First-principles data

According to r2SCAN+rVV10, the reaction HfCl4 → HfCl3* + Cl* at a full inhibitor layer of trichloro(propyl)silane (bound by Si(nPr)Cl3 → SiC3H7Cl* + 2 Cl*; 1.3 per nm²) on clean ruthenium (0001) surface (1.57 nm² of surface per supercell) (remark: the inhibitors move aside, over an unknown barrier) has an atoms-in-molecules (AIM) charge of the reacting Hf atom at the transition state of 2.16 e and an atoms-in-molecules (AIM) charge of the reacting Cl atom at the transition state of -0.57 e.
At the r2SCAN + Landauer transport level, Cu substituting for Ni at the Σ5 (310)[001] symmetric tilt grain boundary in CsCl-type NiAl (1.29 solute atoms per nm²) (remark: this method missed its lab check on pure metals' clean boundaries; may not be converged) shows an excess specific resistance relative to the clean boundary of 0.001 fΩ m², an area-specific resistance of 0.575 fΩ m², a mean electron reflection probability of 36.5 % and an areal Landauer conductance of 0.6352 ×10¹⁵ S/m².
According to r2SCAN+rVV10, surface-hydroxylated bixbyite In₂O₃(111) (3.4 × 10¹⁴ bridging OH/cm²) after HF uptake of 2.3 × 10¹⁴ cm⁻² (periodic surface cell, 1.78 nm² in area) (remark: a rebuilt layer, which a real surface needn't reach) has a broken back-bond count per simulation cell of 2.
According to HISS, a Ge dangling bond (backed by three O) near the interface of GeO2 on Ge(001) (3.6 Å into the amorphous GeO2 from interface 2, Fermi level at the VBM of Ge, against H2 molecules) (remark: one site in one model; not checked against measurements) has a formation energy in charge state 0, referenced to the H-passivated site of 1.43 eV and a formation energy in charge state -1, referenced to the H-passivated site of 2.32 eV.
At the HSE06 + Boltzmann transport with a constant mean free path level, cubic SnAgLi₂ (space group F4̄3m) (relaxed using the r2SCAN functional) (remark: the same calculation in r2SCAN missed its lab check) shows an ordinary RH at 295 K (low-field limit, negative if electron-like) of 2.41 ×10⁻¹⁰ m³/C.
At the HSE06 ΔSCF on r2SCAN+rVV10 geometries level, a Si atom (in Cl2Si; bonded to 2 Cl, and to O of the surface) of the adsorbed product of the step O-Si(nPr)Cl2* + H → O-SiCl2* + C3H8 (earlier: Si(nPr)Cl3 binds at O-H and loses Cl as HCl) on low-cristobalite SiO₂ (101) facet terminated by single silanols at 4.9/nm² (surface coverage 0.61 nm⁻²) (remark: not checked against measurements; the product may have lower forms) shows a core-level Si 2p3/2 binding-energy shift (relative to Si bonded to C and 3 Cl in gaseous Si(nPr)Cl3) of 0.02 eV.
According to DD-PBE0 on HSE06 geometries, yttrium on the hafnium site (Y_Hf) in monoclinic HfO₂ (charge +1, spin 1, about C1 symmetry, nucleus: O with 2 Hf at 2.04 to 2.25 Å and 1 Y at 2.27 Å, 2.81 Å from the atom with the most spin) (remark: a lower, rearranged state exists) has an isotropic ¹⁷O HFCC of -29.4 MHz, a ¹⁷O anisotropic hfi parameter (A∥ − a)/2 of -36.6 MHz, an e²qQ/h for ¹⁷O of -8.19 MHz and a site spin magnetisation (Voronoi-cell integration) of 0.515 electrons.
According to r2SCAN+rVV10, monoclinic P21/c Hf₀.₇₅Zr₀.₂₅O₂ with 6.25% cation-site Sc doping and 1.56% of O sites vacant for charge compensation (fully relaxed, single Hf₂₃Zr₇Sc₂O₆₃ SQS) has an effective number of nearest neighbors of Sc of 6.1, an average bond length of Sc of 2.126 Å, an effective number of nearest neighbors of Hf of 6.7, an average bond length of Hf of 2.126 Å, an effective number of nearest neighbors of Zr of 6.5 and an average bond length of Zr of 2.129 Å.
According to ωB97M-V//ωB97X-D3(BJ), the gas-phase dissociation SnH2(vinyl)⁻ → SnH2 + C2H3⁻ (remark: not checked against measurements) has a D(0 K) of 3.23 eV.
According to ωB97M-V//r2SCAN+rVV10 with a CCSD(T) cluster correction, the reaction SiH4(g) + Cl* → H* + SiH3Cl(g) (exchange with a surface group; the two bonds swap partners) at a surface Si atom on chlorine-covered silicon (001)-2×1 surface with its in-plane lattice parameter changed by +1.5% (slab model with a 2.44 nm² lateral cell) (remark: not checked against measurements) has an energy of adsorption before reaction, with negative values for bound states of -0.15 eV, a reaction energy after desorption of the gaseous product, relative to the separated reactants of -0.02 eV, a reaction energy excluding product desorption (separated reactants to adsorbed products) of -0.16 eV and a product desorption energy of 0.14 eV.
At the r2SCAN+rVV10 level, the band of the umbrella of CH3 bonded to N (6 modes per cell) at the reacting site after the step N-H* + Hf(NMe2)4 → N-Hf(NMe2)3* + HNMe2 on β-Si₃N₄(0001) with 6.0 NH₂/nm² and 6.0 NH/nm² (computational cell 1.5 nm² in area) (remark: not checked against measurements; the product may have lower forms) shows an IR band intensity per simulation cell (electric field along the surface normal) of 0.7 km/mol.
According to transition-state theory on rev-vdW-DF2//r2SCAN+rVV10, the reaction O-H* + MoOCl4 → O-MoOCl3* + HCl at a full inhibitor layer of aniline (bound by aniline + OH* → C6H6N* + H2O; 4.5 per nm²) on a-Al₂O₃ (7.2 OH/nm²) (in-plane cell area 1.11 nm², pressure of the gas 10 Pa) (remark: not checked against measurements; from a constrained structure, not a true saddle; one patch of a glass that a learned potential made; the slab has a lower form; with estimated vibrations) has a log10 of the reaction probability at 400 °C of -25.4.
At the DFT (r2SCAN) level, an O atom (bonded to 2 In and 1 Ga; 3.35 Å from the defect) at an O vacancy holding one H (charge -1; as H on metal; the missing O was bonded to 1 In, 2 Ga and 1 Zn; nearest metals Zn at 1.6 Å, In at 2.0 Å, Ga at 2.3 Å, In at 3.2 Å and Ga at 3.4 Å) in amorphous InGaZnO4 of low density (5.24 g/cm³) (remark: such values missed their lab check; a learned potential made the glass; it may ionize in a larger cell; metals trap two of the electrons, and in HSE06 such forms are almost never as stable as charge +1) shows a ¹⁷O QCC (C_Q) of 6.15 MHz and a quadrupolar asymmetry of 0.42.
At the r2SCAN+rVV10 on rescaled rev-vdW-DF2 geometries level, the B_Sc defect 0.2 Å beneath the Al/Sc-terminated (111) surface of Al₃Sc (boron relaxes away from the ideal site) (remark: the same calculation in rev-vdW-DF2 missed its lab check on pure metals; metastable, as a structure with a displaced host atom lies lower) shows a substitution energy of B for Sc (B referenced to gas-phase BH₃ minus 3/2 H₂, Sc to solid Sc) of 2.43 eV and a ΔE_seg (this site minus the equivalent site at 4.9 Å depth) of -0.69 eV.
At the RPBE on r2SCAN+rVV10 geometries level, one Pb atom on a free-standing 1H-WS₂ sheet with a WS3 vacancy complex cut from the top side, three S neighbours of the missing W being absent (remark: not checked against measurements; leaving the opening costs more) shows a penetration barrier from above, relative to the landing site of 1.74 eV and a penetration barrier from below, relative to the landing site of 1.89 eV.
According to harmonic transition-state theory on r2SCAN+rVV10//rev-vdW-DF2, the reaction N2* → 2 N* on Rh(111) precovered with 7.9 NH per nm² (1.01 nm² cell) (remark: the same calculation in rev-vdW-DF2 missed its lab check on clean surfaces' barriers; the layer rearranges into a higher form than its reference, and a lower one may exist; the slab's lower magnetic state isn't used) has a 200 °C forward rate constant, log10(k/s⁻¹) of -25.2, a 300 °C forward rate constant, log10(k/s⁻¹) of -18.7, a 400 °C forward rate constant, log10(k/s⁻¹) of -14.2, a common logarithm of the rate constant of the back reaction in s⁻¹ per site, at 300 °C and unit coverages of -3.7 and a log10 of the reactive sticking coefficient at 300 °C, neglecting site blocking by the layer of -31.0.
At the harmonic transition-state theory on rev-vdW-DF2 level, dissociation of adsorbed SiH₂F₂ into SiHF₂* and H* on Si-terminated C54 TiSi₂(111) (remark: this method missed its lab check on barriers; the path may rise further; only an estimate, as no saddle converged) shows a 200 °C forward rate constant, log10(k/s⁻¹) of 11.4, a 300 °C forward rate constant, log10(k/s⁻¹) of 11.6, a 400 °C forward rate constant, log10(k/s⁻¹) of 11.7, a common logarithm of the rate constant of the back reaction in s⁻¹ per site, at 300 °C and unit coverages of 9.1 and a reactive sticking coefficient at 300 °C (log10) of -1.1.
According to transition-state theory on rev-vdW-DF2//r2SCAN+rVV10 (no better than guessing on published processes), the initial uptake of MoO2Cl2 after the inhibitor butanethiol (100 Pa; a layer with a one-molecule gap in each cell wherever it stays) on Si(100)-(2×1), with one Cl on each dimer atom versus amorphous HfO2 with 6.7 OH per nm² (precursor at 10 Pa) (remark: this method missed its lab check on sticking probabilities; first steps on ideal surfaces, not a film's selectivity; one patch of a glass that a learned potential made; the limits are for a further step that takes 1 s or no time; this approach missed its lab check on selectivity) has a lower bound on log10 of the ratio of the uptake rate on Cl-terminated Si to that on HfO₂ at 250 °C of -15.3 and an upper limit of the log10 uptake rate ratio, Cl-terminated Si vs. HfO₂, at 250 °C of -7.1.
According to PBEsol on r2SCAN+rVV10 geometries, a metal-ferroelectric-metal stack of (001)-oriented P4mm BaTiO₃ and Ag(001) electrodes at zero bias (film: 16 cation layers, terminations: TiO₂ (bottom) and BaO (top), electrodes: fcc Ag strained to the film, model: abrupt single-domain, polarization: up, spontaneously reversed from down) (remark: not checked against measurements; carriers spilled into the film in r2SCAN+rVV10, so barriers and fields reflect a pinned band edge, not the interface) has an out-of-plane internal field E_int in the film (positive if parallel to the polarization) of 0.1 MV/cm.
According to ωB97X-D3(BJ), gaseous B2Cl4 (name: diboron tetrachloride) has a zero-point energy of 0.367 eV, a lowest harmonic vibrational wavenumber of 22 1/cm and a largest harmonic wavenumber of 1176 1/cm.
According to DFT (r2SCAN), N on O's site next to a vacancy of O in wurtzite ZnO (space group P63mc) (in its lowest form at each charge) (remark: not checked against measurements) has a relaxation volume for q = +1, EF at the VBM of 12.1 Å3, a defect relaxation volume in charge state +1 at EF = E_CBM of 13.8 Å3, a change in formation energy per unit tensile biaxial strain in the (001) plane for charge state +1 with the Fermi level at the valence band maximum of -143 meV/%, a strain sensitivity of the defect formation energy under [100] uniaxial tensile stress, signed minimum over orientations (q = +1, Fermi level at VBM) of -41 meV/% and a maximum strain derivative of the defect formation energy over orientations, uniaxial tension along [100], charge state +1, Fermi level at the VBM of -31 meV/%.
According to DFT (r2SCAN), an O atom (bonded to 3 Ga; to 4 Ga without the defect; 3.07 Å from the defect) at interstitial H (charge +1; as a hydroxyl; nearest metals Ga at 2.2 Å, Ga at 2.3 Å, Ga at 2.6 Å, Ga at 2.9 Å and Ga at 2.9 Å) in Ga₂O₃ in the amorphous state (remark: such values missed their lab check; a learned potential made the glass; includes a lasting rearrangement of the glass) has a ¹⁷O QCC (C_Q) of 3.25 MHz and a quadrupolar asymmetry of 0.40.
According to rev-vdW-DF2, the elementary step *Nb(N(CH₃)₂)4 → *Nb(N(CH₃)₂)3 + *N(CH₃)₂ over the Si-terminated NbSi₂ (101̄2) facet (remark: this method puts whole depositions too far uphill) has an energy change of the surface reaction, each species adsorbed on its own of -2.06 eV.
At the ωB97M-V/C-PCM//B3LYP-D4 level, the aqueous cleavage of the Si-N bond of Si(SiH3)(NH2)2-NHSiH3 (a cluster model of silicon-rich nitride) by F⁻ (associative pathway, 3 additional explicit waters, etchant concentration 1 mol/L) (remark: this method missed its lab check; the vibrations don't confirm a saddle; ωB97M-V's Si-N barriers are far below those from measured etch rates) shows a ΔG‡(25 °C, largest rise from reactants or any earlier minimum) of 83.8 kJ mol⁻¹ and a base-10 logarithm of the per-bond Eyring rate in s⁻¹ at 25 °C and an etchant concentration of 1 mol L⁻¹ of -1.9.